Calculated properties

AgSe2O5 (I-4) was studied in PBE+D3, where its magnetic moment per atom equals 0.0 Bohr magnetons per atom.
Li2FeO3 (Fddd) was studied in r2SCAN+U, where its theoretical bandgap equals 0.5 eV.
Within hybrid DFT (HSE06), Mg2Al2Se5 (C2) is found to have a theoretical bandgap of 3.2 eV.
MgVO2 (R-3m) was studied in hybrid DFT (HSE06), where its theoretical bandgap equals 3.2 eV.
Within r2SCAN+rVV10 with independent particles and HSE06's gap, at 589 nm, CsLu6SbS11 (Pm) (gap: HSE06, wavelength: 589, thickness: 500) is found to have a sub-direct-gap refractive index n(589 nm) of 2.73 and a refractive-index anisotropy Δn at 589 nm (when below the direct energy gap) of 0.078.
Within DFT (r2SCAN), NiAs-type vanadium monotelluride is found to have a mass density of 6.46 g/cm3, an energy relative to competing phases of -72 meV per atom and a cohesive energy of 4.11 eV/atom.
Within hybrid DFT (HSE06), RbSb2O3I (R3m) is found to have a theoretical E_g^dir of 4.26 eV.
Li2Fe2(SO4)2F3 (R3) (element: Li) was studied in PBEsol+U+V (each end's U and V by linear response), where its average voltage for full Li extraction (PBEsol+U+V) equals 4.35 V.
BePdF6 (P1) was studied in DFT (r2SCAN), where its mass density equals 4.15 g/cm3, its energy relative to competing phases equals 24 meV per atom and its cohesive energy equals 3.79 eV/atom.
Si2B2O7 (C2) was studied in DFT (PBE), where its heat of formation equals -2.6 eV/atom.
Within r2SCAN+U+rVV10, CoWCl5 (C2/m) is found to have a mass density of 4.35 g/cm3 and an energy relative to competing phases of 20 meV per atom.
SrHgO2 (C2/c) (gap: HSE06, wavelength: 589, thickness: 500) was studied in an independent-particle absorption spectrum (r2SCAN, shifted to HSE06's gap), where its theoretical optical absorption edge minus bandgap equals 0.56 eV, its spread in the absorption edge across light polarizations equals 0.13 eV, its α(589 nm) equals 0.00 per μm, its maximum theoretical power conversion efficiency (PCE) of a solar absorber layer 500 nm thick equals 0.0 %, its real part of the complex refractive index at 589 nm equals 1.99 and its birefringence Δn at 589 nm equals 0.268.
Within r2SCAN+U, K3U4O13 (I4mm) is found to have a magnetic moment per atom of 0.0 Bohr magnetons per atom.
KMn4AsSe3 (Amm2) (transition: Néel) was studied in r2SCAN fit to orders, where its mean-field Néel temperature T_N from energy mapping equals 1505 K, its paramagnetic Curie temperature θ_p by total-energy mapping of magnetic orders equals -2555 K, its spin-wave bandwidth from exchange constants fitted to magnetic orderings equals 168 meV and its magnon velocity v_m by energy-mapping analysis equals 47.9 km/s.
Within r2SCAN+U, V3O7 (P63/m) (remark: the magnetic order is undecided) is found to have a magnetic moment per atom of 0.1 Bohr magnetons per atom.
Within r2SCAN+rVV10, Zr2NCl2 (R-3m) is found to have a mean atomic volume of 18 Å3/atom.